DFT results

HgCd5S5Te in #156 | MACE-MPA-0 (machine-learned potential) | shear modulus (Hill average): 13.75 GPa | Young's modulus (Hill average): 37.42 GPa | elastic constant C11: 62.32 GPa | elastic constant C12: 37.11 GPa | elastic constant C13: 31.88 GPa | elastic constant C33: 77.18 GPa
GaInZnSe3Te in #1, P1 order with 67% unlike pairs | PET-OMat-S (machine-learned potential) | shear modulus (Hill average): 18.21 GPa | Young's modulus (Hill average): 45.57 GPa | highest zone-centre vibration of the computed cell: 237.2 cm⁻¹ | energy relative to the P1 order with 100% unlike pairs: 5.569 meV/atom | Poisson's ratio (Hill average): 0.251 | longitudinal speed of sound in a polycrystal: 3.286 km/s
AgCdCO3H in #187 | PBEsol | shear modulus (Hill average): 11.49 GPa | Young's modulus (Hill average): 32.93 GPa | elastic constant C11: 111.0 GPa | elastic constant C12: 91.88 GPa | elastic constant C13: 52.05 GPa
HgZnCdMgSe4 in #25 | PET-OMAD-S (machine-learned potential) | shear modulus (Hill average): 16.01 GPa | Young's modulus (Hill average): 43.53 GPa | Poisson's ratio (Hill average): 0.359 | longitudinal speed of sound in a polycrystal: 3.586 km/s | transverse speed of sound in a polycrystal: 1.679 km/s | elastic Debye temperature: 189.3 K
LiNbRuGe in F-43m | PET-OMat-S+D3(BJ) (machine-learned potential) | shear modulus (Hill average): 89.22 GPa | Young's modulus (Hill average): 229.7 GPa | elastic constant C11: 253.7 GPa | elastic constant C12: 143.1 GPa | elastic constant C44: 123.0 GPa | Poisson's ratio (Hill average): 0.287
NiPtFeMn in #47 | PET-OMat-S (machine-learned potential) | shear modulus (Hill average): 71.08 GPa | Young's modulus (Hill average): 175.4 GPa | Poisson's ratio (Hill average): 0.234 | longitudinal speed of sound in a polycrystal: 4.183 km/s | transverse speed of sound in a polycrystal: 2.465 km/s | elastic Debye temperature: 346.4 K
RbBrF6 (rubidium hexafluorobromate(V)) in #166 | PBEsol | shear modulus (Hill average): 4.40 GPa | Young's modulus (Hill average): 11.87 GPa | elastic constant C11: 23.41 GPa | elastic constant C12: 9.94 GPa | elastic constant C13: 6.46 GPa
Th2ZrO6 in P-3m1 | MACE-MPA-0 (machine-learned potential) | shear modulus (Hill average): 87.69 GPa | Young's modulus (Hill average): 230.6 GPa | elastic constant C11: 306.9 GPa | elastic constant C12: 143.1 GPa | elastic constant C13: 165.6 GPa | elastic constant C33: 303.3 GPa
Sc8Si4TeSe3 in #166 | PET-OMat-S (machine-learned potential) | shear modulus (Hill average): 40.54 GPa | Young's modulus (Hill average): 102.2 GPa | elastic constant C11: 116.5 GPa | elastic constant C12: 41.71 GPa | elastic constant C13: 51.60 GPa | elastic constant C33: 119.3 GPa
Sc2AgZn in Pmma | MACE-MPA-0 (machine-learned potential) | shear modulus (Hill average): 35.21 GPa | Young's modulus (Hill average): 90.08 GPa | Poisson's ratio (Hill average): 0.279 | longitudinal speed of sound in a polycrystal: 4.541 km/s | transverse speed of sound in a polycrystal: 2.514 km/s | elastic Debye temperature: 309.2 K
NiCoZr4 in #97 | PET-OMat-S (machine-learned potential) | shear modulus (Hill average): 16.32 GPa | Young's modulus (Hill average): 46.56 GPa | elastic constant C11: 136.7 GPa | elastic constant C12: 128.3 GPa | elastic constant C13: 79.17 GPa | elastic constant C33: 126.7 GPa
Zn2ScPN4 in I-4 | MACE-MPA-0 (machine-learned potential) | shear modulus (Hill average): 67.67 GPa | Young's modulus (Hill average): 176.6 GPa | elastic constant C11: 209.2 GPa | elastic constant C12: 119.6 GPa | elastic constant C13: 119.0 GPa | elastic constant C33: 225.6 GPa